Computed values

Compound & System & Functional & Remark & Magnetic moment per atom [μB/atom] \\
\hline
B2 FeAl & (110) surface, t_film = 4.0 Å & DFT (PBEsol) & doubtful & 1.00 \\